Calculated properties

interstitial H in amorphous In-Ga oxide (In:Ga = 2:1); HSE06 (relaxed in HSE06) (remark: a learned potential made the glass; not checked against measurements; some of its traps are shallow in r2SCAN, and may ionise in a larger cell); inter-site SD of the energy change on going from the hydride to a hydroxyl beside two trapped electrons at net charge -1 0.47 eV
hydrogen interstitial defect in amorphous In-Ga-Zn oxide of metal composition In:Ga:Zn = 2:1:3; HSE06 (relaxed in HSE06) (remark: a learned potential made the glass; not checked against measurements; some of its traps are shallow in r2SCAN, and may ionise in a larger cell); inter-site SD of the energy change on going from the hydride to a hydroxyl beside two trapped electrons at net charge -1 0.46 eV
amorphous indium zinc oxide (In:Zn = 1:1 in atomic ratio) with interstitial hydrogen; r2SCAN (remark: a learned potential made the glass; not checked against measurements; some of its traps are shallow in r2SCAN, and may ionise in a larger cell); inter-site SD of the energy change on going from the hydride to a hydroxyl beside two trapped electrons at net charge -1 0.52 eV
interstitial H in amorphous In-Ga oxide (In:Ga = 1:2); DD-PBE0 (remark: a learned potential made the glass; not checked against measurements; some of its traps are shallow in r2SCAN, and may ionise in a larger cell); inter-site SD of the energy change on going from the hydride to a hydroxyl beside two trapped electrons at net charge -1 0.39 eV
hydrogen interstitial defect in amorphous In-Ga-Zn oxide of metal composition In:Ga:Zn = 3:1:2; r2SCAN (remark: a learned potential made the glass; not checked against measurements; some of its traps are shallow in r2SCAN, and may ionise in a larger cell); inter-site SD of the energy change on going from the hydride to a hydroxyl beside two trapped electrons at net charge -1 0.43 eV
interstitial H in amorphous In-Ga-Zn oxide (In:Ga:Zn = 10:1:1); DD-PBE0 (remark: a learned potential made the glass; not checked against measurements; some of its traps are shallow in r2SCAN, and may ionise in a larger cell); inter-site SD of the energy change on going from the hydride to a hydroxyl beside two trapped electrons at net charge -1 0.36 eV
amorphous indium zinc oxide (In:Zn = 1:3 in atomic ratio) with interstitial hydrogen; HSE06 (relaxed in HSE06) (remark: a learned potential made the glass; not checked against measurements; some of its traps are shallow in r2SCAN, and may ionise in a larger cell); inter-site SD of the energy change on going from the hydride to a hydroxyl beside two trapped electrons at net charge -1 0.45 eV
H interstitial in amorphous InGaZnO$_4$ (cooling rate 3 K/ps); HSE06 (relaxed in HSE06) (remark: a learned potential made the glass; not checked against measurements; some of its traps are shallow in r2SCAN, and may ionise in a larger cell); inter-site SD of the energy change on going from the hydride to a hydroxyl beside two trapped electrons at net charge -1 0.35 eV